Ru2Si [Pnma] was studied in PBEsol + non-self-consistent spin-orbit coupling on rescaled r2SCAN geometries (remark: not checked against measurements), where its bulk ballistic conductance per area at 300 K (along [010]) equals 0.728 ×10¹⁵ S/m².
Within transition-state theory on optB88-vdW//r2SCAN+rVV10, the reaction OH* + iPrOH → OiPr* + H2O (iPrOH = isopropanol) on a-HfO$_2$ (6.7 OH/nm²) (1.19 nm² cell, gas at 10 Pa) (remark: r2SCAN+rVV10 missed its lab check on sticking probabilities; one patch of a glass that a learned potential made) is found to have a Arrhenius activation energy of the reaction from the adsorbed state (250 °C) of 0.45 eV, a log10 of the rate constant of the reaction from the adsorbed state in s⁻¹ (250 °C) of 8.4, a log10 of the reverse rate constant in s⁻¹ (250 °C) of 9.9 and a log10 of the reaction probability per collision (250 °C) of -0.3.
Within rev-vdW-DF2//r2SCAN+rVV10, the reaction Ru(chd)(CO)3 → Ru(chd)(CO)2* + CO* (Ru(chd)(CO)3 = tricarbonyl(1,3-cyclohexadiene)ruthenium) at a full inhibitor layer of butanal (bound by butanal → C4H7O* + ½ H2; 5.6 per nm²), less one molecule per cell, on bare TiN(100) (1.78 nm² cell) (remark: not checked against measurements) is found to have a transition-state energy (relative to the separated reactants) of 1.69 eV, a shift of the transition-state energy by the inhibitor (inhibited less uninhibited surface, each at its best site) of 2.15 eV and a reaction energy (from the separated reactants to the adsorbed products) of 1.16 eV.
the gas-phase reaction ZnCl2 + H2S → ZnCl(SH) + HCl was studied in CCSD(T)//PBE0-D3(BJ) (remark: not checked against measurements; the barrier from the reactants' complex may be much higher), where its activation enthalpy at 298 K (one step, from separated reactants) equals 30.9 kJ/mol.
tetragonal AgPt$_5$Si [P4/mmm] (r2SCAN structure) was studied in hybrid DFT (HSE06), where its mean Fermi velocity equals 7.60 ×10⁵ m/s.
Within r2SCAN on r2SCAN+rVV10 geometries, a C atom (in C16H41HfN4; bonded to 2 H, N and C; C-N 1.49 Å, C-C 1.51 Å; one of 3 alike) of reacted Hf(NEt2)4 (turned into C16H41HfN4 (with H from the slab, on O)) on a-SiO$_2$ (4.1 OH/nm²) (coverage 0.34 per nm²) (remark: one small patch, and a learned potential made the glass; the surface is metastable, as it has a lower form; other products may be lower) is found to have a Bader charge of C (ground state) of 0.32 e, a Bader charge of C (with the core hole, counting its charge) of -0.78 e, an adsorbate's gain of Bader electrons with the core hole (which overstates the charge transfer) of 0.05 and a range of the initial-state C 1s shifts over the like atoms (highest less lowest) of 0.35 eV.
Within HSE06-D3(BJ)//r2SCAN+rVV10, the reaction SiH4 → SiH3* + H* on a-Al$_2$O$_3$ (7.2 OH/nm²) (1.11 nm² cell) (remark: not checked against measurements; one patch of a glass that a learned potential made; the slab has a lower form) is found to have a reaction energy (from the separated reactants to the adsorbed products, with the surface annealed) of 0.11 eV.
the aqueous cleavage of the Ge-Te bond of GeH2(OH)-TeGeH3 (a cluster model of GeTe) by HF (3 further explicit waters, etchant at 1 mol/L, an alternative to the lowest path found, associative path) was studied in LC-ωPBE-D3(BJ)/SMD//B3LYP-D4 (remark: this method missed its lab check), where its Gibbs energy barrier at 25 °C (largest rise from the reactants or any minimum reached first) equals 65.3 kJ/mol.
orthorhombic Ru$_2$BaGe$_2$ [Fddd] (r2SCAN structure, axes a < b < c) was studied in r2SCAN + Boltzmann transport with a constant relaxation time (remark: this method missed its lab check on Hall coefficients for a constant mean free path; the mean Hall coefficient's sign depends on the scattering that is assumed; so anisotropic that a polycrystal's value can lie far from the mean), where its ordinary weak-field Hall coefficient at 295 K (negative if electron-like) (field along a) equals 14.5 ×10⁻¹⁰ m³/C, its ordinary weak-field Hall coefficient at 295 K (negative if electron-like) (field along b) equals -7.32 ×10⁻¹⁰ m³/C, its ordinary weak-field Hall coefficient at 295 K (negative if electron-like) (field along c) equals -28.8 ×10⁻¹⁰ m³/C and its ordinary weak-field Hall coefficient at 295 K (negative if electron-like) (averaged over directions) equals -7.19 ×10⁻¹⁰ m³/C.
dissociative electron attachment to gas-phase CBr$_2$I yielding CBrI⁻ + Br was studied in PBE0-D3(BJ)//ωB97X-D3(BJ) (remark: not checked against measurements), where its thermochemical threshold energy at 0 K equals 0.42 eV.
Within optB88-vdW//rev-vdW-DF2, the dissociation of adsorbed C$_2$H$_5$ into adsorbed CH$_3$ and CH$_2$ on the Si-terminated Mo$_5$Si$_3$(110) surface (remark: the same calculation in rev-vdW-DF2 missed its lab check) is found to have an activation barrier from the adsorbed reactant of 2.25 eV.
W at the Hf position adjacent to a native O interstitial in monoclinic ordered Hf$_{0.5}$Zr$_{0.5}$O$_2$ [Pc] (an ordered alloy, in its lowest form at each charge) was studied in DFT (r2SCAN) (remark: not checked against measurements), where its lowest principal value of the elastic dipole (positive if it expands the crystal) (charge 0) equals 2.1 eV, its middle principal value of the elastic dipole (positive if it expands the crystal) (charge 0) equals 8.2 eV and its highest principal value of the elastic dipole (positive if it expands the crystal) (charge 0) equals 10.3 eV.
Within DFT (r2SCAN), a F interstitial defect in 4H-silicon carbide [P6$_3$mc] (4H polytype, charge +1, atom: Si with 1 F at 1.68 Å and 3 C at 1.83 to 1.85 Å, 1.7 Å from the defect) is found to have a Bader charge of Si (ground state) of 2.83 e and a change in the Bader charge of Si (from the perfect crystal) of 0.09 e.
Within PBEsol with a finer k-mesh on r2SCAN+rVV10 geometries, a Pca2_1 Hf$_{0.5}$Zr$_{0.5}$O$_2$(001) ferroelectric capacitor with Si-terminated MoSi$_2$(001) electrodes under short-circuit boundary conditions (8 cation planes thick, ordered alloy, tetragonal MoSi2 strained to fit the film, abrupt single-domain model, polarization counted from cubic fluorite) (remark: the same calculation in r2SCAN+rVV10 missed its lab check; includes any change in the interface's bonding) is found to have a change in the electron barrier on polarization switching (pointing away from the electrode minus toward it) of -0.64 eV.
The reaction [C4H10O3P]* + Mo(PhEt)2 → [C4H10O3P]Mo(PhEt)* + PhEt (Mo(PhEt)2 = bis(ethylbenzene)molybdenum) at a full inhibitor layer of butylphosphonic acid (bound by BuPO3H2 → PC4H10O3* + ½ H2; 5.9 per nm²), less one molecule per cell, on clean Mo(110) (1.54 nm² cell, gas at 10 Pa) was studied in transition-state theory on rev-vdW-DF2//r2SCAN+rVV10 (remark: not checked against measurements; from a constrained structure, not a true saddle; its electronic state is in doubt; the final products' energy is unknown; the reference layer relaxed to a lower form; with estimated vibrations), where its log10 of the net rate per site in s⁻¹, ignoring competing reactions (150 °C) equals -60.2, its log10 of the net rate per site in s⁻¹, ignoring competing reactions (250 °C) equals -49.1 and its log10 of the net rate per site in s⁻¹, ignoring competing reactions (350 °C) equals -41.5.
Within rev-vdW-DF2, an ordered monolayer of the phosphonic acid C12H11O3P (R-PO(OH)2 → RPO3H* + ½ H2, R = biphenyl-4-yl) on clean Cu(111) (5.21 molecules per nm², 2 per cell) (remark: not checked against measurements) is found to have a reaction energy per molecule (from the uncoated surface and the gas, negative if favourable) of -1.23 eV, a reaction energy per area (from the uncoated surface and the gas, negative if favourable) of -6.4 eV/nm² and a work function of the uncoated surface of 5.07 eV.
An O atom (bonded to 1 In, 1 Ga and 2 Zn at 1.83 to 2.23 Å) in InGaZnO$_4$ in the amorphous state (defect-free, quenched sample 8) was studied in DFT (r2SCAN) (remark: such values missed their lab check; a learned potential made the glass), where its quadrupole coupling C_Q of ¹⁷O equals 3.13 MHz and its field-gradient asymmetry η equals 0.65.
Within hybrid DFT (HSE06), wurtzite AlN with B on 6.25% of the cation sites (stress-free, one quasi-random Al45B3N48 cell) (remark: this method missed its lab check) is found to have a calculated band gap (counting any defect levels) of 5.67 eV.
Within DFT (r2SCAN), a Zn atom (bonded to 5 O; 2.55 Å from the defect) at interstitial H (charge -1; as a hydroxyl; nearest metals Zn at 2.3 Å, Zn at 2.5 Å, Zn at 2.7 Å, In at 2.7 Å and In at 2.8 Å) in amorphous 4:2:3 indium-gallium-zinc oxide (remark: such values missed their lab check; a learned potential made the glass; it may ionize in a larger cell; metals trap two of the electrons, and in HSE06 such forms are almost never as stable as charge +1) is found to have a quadrupole coupling C_Q of ⁶⁷Zn of 38.4 MHz and a field-gradient asymmetry η of 0.45.
An O atom (bonded to 1 In and 2 Ga; to 2 In and 2 Ga without the defect; 2.66 Å from the defect) at an O vacancy (charge 0; the missing O was bonded to 3 In and 1 Ga; nearest metals In at 2.1 Å, In at 2.1 Å, Ga at 2.2 Å, In at 2.4 Å and In at 2.6 Å) in amorphous 3:1:1 indium-gallium-zinc oxide was studied in HSE06 on r2SCAN geometries (remark: such values missed their lab check; a learned potential made the glass; it may ionize in a larger cell), where its quadrupole coupling C_Q of ¹⁷O equals 4.64 MHz.
Ta single atom on suspended monolayer h-BN containing a four-atom vacancy cluster (B + 3 nearest neighbours) (where it lands) was studied in r2SCAN+rVV10, where its Bader charge of Ta equals 1.04 e, its Hirshfeld moment of Ta equals 1.06 μB, its net spin moment equals 1 μB and its shortest Ta-B distance equals 2.38 Å.
Within DFT (r2SCAN), an O atom (bonded to 1 Ga and 2 Zn; 3.17 Å from the defect) at an O vacancy holding one H (charge -1; as H on metal; the missing O was bonded to 1 In, 1 Ga and 2 Zn; nearest metals Ga at 1.5 Å, Zn at 1.9 Å, Zn at 2.6 Å, In at 2.7 Å and Ga at 3.6 Å) in amorphous 1:3:2 indium-gallium-zinc oxide (remark: not checked against measurements; a learned potential made the glass; it may ionize in a larger cell; metals trap two of the electrons, and in HSE06 such forms are almost never as stable as charge +1; without the cell's charged background, about 0.2 eV higher per unit of positive charge; with the core hole its sign may differ) is found to have an initial-state O 1s binding-energy shift (relative to its element's mean in the defect-free film) of -0.07 eV and an initial-state O 1s binding-energy shift (relative to the same atom without the defect) of 0.07 eV.
Within rev-vdW-DF2 on r2SCAN+rVV10 geometries, single Fe atom on freestanding 1T-TiS$_2$ monolayer with one S vacancy in the top S layer (remark: the same calculation in r2SCAN+rVV10 missed its lab check) is found to have a binding energy (at its deepest site, against the free atom, positive if bound) of 4.36 eV, an energy relative to the free atom (at the transition state for passing through) of -2.57 eV, an energy relative to an adatom on the pristine sheet (at its deepest site) of 0.09 eV and an energy relative to an adatom on the pristine sheet (at the transition state for passing through) of 1.88 eV.
Within r2SCAN+rVV10, the reaction N-H* + HfCl4 → N-HfCl3* + HCl at a full inhibitor layer of hexafluoroacetylacetone (enol) (bound by Hhfac + NH2* → C5HO2F6* + NH3; 1.7 per nm²), less one molecule per cell, on a-Si$_3$N$_4$ with 4.3 NH$_2$/nm² and 4.3 NH/nm² (1.16 nm² cell) (remark: not checked against measurements; its edge-sharing tetrahedra may be unusually reactive; one patch of a glass that a learned potential made; the slab has a lower form) is found to have a reaction energy (from the separated reactants to the separated products) of -0.18 eV.
Within r2SCAN+rVV10, a neutral Be atom on Al's site in clean AlN (10$\bar{1}$0) facet (1.23 nm² cell) (remark: a carrier lies partly on the slab's underside; includes a rearrangement of the surface) is found to have a Bader charge of the Be atom (in the second atomic layer) of 1.73 e and a Bader charge of the Be atom (in the fourth atomic layer) of 1.73 e.
Within r2SCAN-D4//ωB97X-D3(BJ), the gas-phase dissociative ionization e⁻ + SbFBr → SbBr + F⁺ + 2 e⁻ (remark: not checked against measurements) is found to have a thermochemical threshold energy at 0 K of 21.87 eV.
a substrate-free ZrO$_2$ film 8 cation layers thick, cut parallel to the (011) plane of the monoclinic P21/c crystal (with 4 H2O taken up on each face per 38 Å² cell) was studied in r2SCAN+rVV10 (remark: not checked against measurements), where its mean bond length of OH bound to 3 cations (at the surface) equals 2.28 Å, its mean Bader charge of OH bound to 3 cations (at the surface) equals -0.70 e, its mean Bader charge of H2O bound to no cations (at the surface) equals -0.03 e, its mean bond length of H2O bound to 1 cation (at the surface) equals 2.32 Å and its mean Bader charge of H2O bound to 1 cation (at the surface) equals -0.01 e.
Within r2SCAN-D4/SMD//B3LYP-D4 with no outer waters, the aqueous conversion of [Mo(OH)3(H2O)3]⁺ (distorted octahedral, triplet) to [Mo(OH)3(H2O)2]⁺ (trigonal bipyramidal, triplet) (balanced by liquid water) (remark: not checked against measurements) is found to have a standard Gibbs energy change at 25 °C of 0.6 kJ/mol.
Within DFT (r2SCAN), Cr on Rh's site at the intrinsic stacking fault on (111) in Rh [Fm-3m] (remark: this method missed its lab check) is found to have a change in the fault energy per 1% of sites (estimated for a dilute random solution) of -7.6 mJ/m².
Within transition-state theory on rev-vdW-DF2//r2SCAN+rVV10 (no better than guessing on published processes), the initial uptake of tetrakis(tert-butoxo)hafnium after the inhibitor butylphosphonic acid (100 Pa; a full layer wherever it stays) on pristine Ru(0001) compared to a-HfO$_2$ with a surface OH density of 6.7 per nm² (precursor at 10 Pa) (remark: this method missed its lab check on sticking probabilities; first steps on ideal surfaces, not a film's selectivity; one patch of a glass that a learned potential made; this approach missed its lab check on selectivity; uptake on HfO2 is rough; uptake on Ru(0001) may be too low) is found to have a log10 of the uptake rate on Ru(0001) over that on HfO2 (150 °C) of -43.7 and a log10 of the uptake rate on Ru(0001) over that on HfO2 (250 °C) of -35.0.
A C atom (bonded to 2 H and 2 C; one of 2 alike) of intact adsorbed (benzene)(1,3-cyclohexadiene)ruthenium on clean Ru(0001) (coverage 0.99 per nm²) was studied in r2SCAN ΔSCF on r2SCAN+rVV10 geometries (remark: not checked against measurements; partly dissociated, with a bond stretched by over 18%; at best metastable, as a reacted form is lower), where its initial-state part of the C 1s shift (relative to C bonded to 2 H and 2 C in gaseous Ru(C6H6)(chd), after adding the adsorbate-free surface's work function) equals 1.90 eV.
Within DFT (LDA), In$_2$S$_3$ (monolayer, structure type α-In$_2$Se$_3$) (at +4% biaxial strain, in a form that is polar, but stacked as AbBaC, on the polar form's lattice) (remark: not checked against measurements) is found to have an energy relative to the polar form of 4.26 meV per 5-atom cell.